{"formula": "GaSbSe3", "sg": "Cc, #9", "xc": "GLLB-SC", "remark": "doubtful", "hole eff. mass (directional harmonic avg.) [m₀]": 1.328}
{"formula": "ZrSnS3Te", "sg": "P2, #3", "case": "superlattice period 2 + 2", "xc": "GLLB-SC", "remark": "doubtful", "hole eff. mass (directional harmonic avg.) [m₀]": 3.290}